A surface W atom (bonded to H and 10 W; level with the adsorbate-free surface's top heavy atom; one of 4 alike) beside reacted H2S (split into S (on W) and 2 × H (on W)) on bare W(110) (coverage 0.88 per nm²) was studied in r²SCAN+rVV10 (remark: other products may be lower), where its tungsten–hydrogen bond length equals 1.91 Å, its shortest W–W bond length equals 2.68 Å and its largest bond length d(W–W) equals 3.17 Å.